First-principles data

| formula | symmetry | method | θD from elastic constants [K] |
|---|---|---|---|
| orthorhombic TaWMo2P4 | Pmm2 | DFT (PBEsol) | 514.1 |
| In2BAlSb4 | Pm | PET-MAD-S 1.6 (machine-learned potential) | 243.0 |
| orthorhombic Ga3BAs2Sb2 | Pmm2 | PET-OMAD-S (machine-learned potential) | 297.9 |
| tetragonal In2Ga2AsSb3 | P-4m2 | hybrid DFT (HSE06) | 247.2 |
| Pt2Si3Ge | Pm | MACE-MPA-0 (machine-learned potential) | 319.8 |
| In2SnTe5 | P1 | DFT (PBEsol) | 127.9 |
| tetragonal B3N2P | I-4m2 | GAM | 1458 |
| monoclinic SnPb4S2Te3 | Cm | DFT (r2SCAN) | 166.5 |
| BeAg2Br4 | I-42m | DFT (PBEsol) | 113.9 |
| rhombohedral Na2Li2BaP2 | R-3m | DFT (PBEsol) | 365.1 |
| tetragonal NbRuNiAl | I-4m2 | DFT (PBEsol) | 393.0 |
| Cd3Al2Se6 | R3 | DFT (PBEsol) | 196.7 |
| monoclinic BaSnHgO2Cl2 | Cm | DFT (PBEsol) | 186.5 |
| orthorhombic Al3B2As5 | Imm2 | PET-OMat-S (machine-learned potential) | 441.5 |
| hexagonal LaTeF | P6_3/mmc | DFT (PBEsol) | 286.8 |
| orthorhombic NbGe2 | Fddd | DFT (PBEsol) | 441.8 |